According to r2SCAN+D3(BJ)-ATM, Ca2S3TeTh in No. 38 has an E_form of -2.21 eV per atom.
According to PET-OMat-S (machine-learned potential), L12 Ni3Pt in No. 221 ((110) biaxial strain, ε = -1%) has a lowest optical phonon frequency at Γ (imaginary shown as negative) of 152.1 1/cm.
According to TM, HgInPS in No. 160 (remark: doubtful: the gap is so narrow that the bands may be inverted) has a conduction-band effective mass of 0.04 mₑ.
At the HSE06 hybrid DFT level, AlNaSe2 in No. 15 shows a calculated band-gap energy of 3.58 eV.
According to HSE06 hybrid DFT, Sc2SeTe2 in No. 166 (+0.75% [1-100]/[11-20] shear strain) has a calculated band-gap energy of 0.78 eV.
According to HSE12, AuLu3O6 in No. 2 (with the lattice vectors of Lu3CuO6) has a lowest optical phonon frequency at Γ (imaginary shown as negative) of 85.69 1/cm.
At the GGA-PBEsol level, BeLi2S4Sn in No. 82 shows a Debye temperature derived from elastic moduli of 339.6 K.
At the PET-OMat-S (machine-learned potential) level, N6Zn in No. 5 shows an atomic volume of 15.4 A^3/atom.
At the GGA-PBEsol level, C3NbVW in No. 107 (uniaxial strain ε = +1.5% along [100]) shows a D(E) averaged from about 0.2 eV below to about 0.2 eV above E_F of 0.481 states/eV per atom, an E_strain of 3.176 meV atom⁻¹ and a uniaxial stress σ (positive in tension) of 6.732 GPa.
According to DFT-LDA, BiInNi in No. 216 (with the lattice vectors of InNiSb) has a net spin moment of 0.00 μB per atom.
According to MACE-MPA-0 (machine-learned potential), BaHf2LaO5 in No. 123 has an elastic constant C44 of 60.84 GPa, a Poisson's ratio (Voigt–Reuss–Hill average) of 0.301, a longitudinal sound speed in the polycrystalline material of 5.464 km s⁻¹, a v_t (polycrystal) of 2.917 km s⁻¹ and a Debye temperature derived from elastic moduli of 391.0 K.
At the r2SCAN meta-GGA level, ClHIn in No. 71 (remark: doubtful: it relaxed to a cell whose proportions differ from the given one's by over 8%; without LO-TO splitting) shows a highest phonon wavenumber at q = 0 (without LO–TO splitting) of 4438 1/cm.
At the r2SCAN meta-GGA level, Ag2CaGe2 in No. 139 (uniaxial strain ε = +1% along [110]) shows a cell parameter a of 4.329 Å, a lattice parameter c of 10.91 Å, a crystal density of 6.518 g/cm^3, a mean nearest-neighbor separation of 2.671 Å, a minimum first-shell distance around Ge of 2.394 Å and a longest Ge–X distance (X = first-shell neighbor) of 2.651 Å. When unstrained Ag2CaGe2 (ThCr2Si2 type, I4/mmm) is measured, a = 4.33, c = 10.93 Å.
At the optB86b-vdW level, Sb2Se5Si2Te in No. 1 shows an E_form of -0.29 eV per atom.
According to DFT-LDA, Na2Ca2AsP in P-4m2 has a conduction-band effective mass of 0.24 mₑ.
At the GGA-PBEsol level, Zr2PtPdAl2 in P-6m2 shows a bulk modulus of 148 GPa.
At the HSE06 hybrid DFT level, AlBCr2 in No. 194 (uniaxial strain ε = -0.8% along [11-20]) (remark: without LO-TO splitting) shows a highest phonon wavenumber at q = 0 (without LO–TO splitting) of 754 1/cm.
According to MACE-MPA-0 (machine-learned potential), GaHf3Ni6Zn2 in No. 71 has a lowest optical phonon frequency at Γ (imaginary shown as negative) of 35.36 1/cm.
At the LDA (VWN) level, CuInSb in Fmmm shows a calculated band-gap energy of 0.00 eV.
According to GGA-PBEsol, BeCsP in No. 194 has a lowest optical phonon frequency at Γ (imaginary shown as negative) of 42.62 1/cm.
At the WC level, Ga2In2Y in No. 139 shows a D(E) averaged from about 0.2 eV below to about 0.2 eV above E_F of 0.381 states/eV per atom.
According to GGA-PBEsol, ordered MgS0.8Te0.2 in No. 119 (+2% biaxial strain in (001), no Poisson relaxation) (remark: without LO-TO splitting) has a highest phonon wavenumber at q = 0 (without LO–TO splitting) of 360 1/cm.
At the MS1 level, InNiPt2 in No. 123 shows a D(E) averaged from about 0.2 eV below to about 0.2 eV above E_F of 0.473 states/eV per atom, an average Fermi velocity of 4.012 10⁵ m/s, a spin polarization near the Fermi level of -47.38 % and a maximum site-projected spin moment of 0.797 μ_B.
According to GGA-PBEsol, Cl6GeRbSc in No. 149 has a lowest optical phonon frequency at Γ (imaginary shown as negative) of 25.21 1/cm, a direction-averaged optical dielectric constant of 3.263, a zero-frequency electronic refractive index (directional average) of 1.806 and a n_e − n_o of -0.262.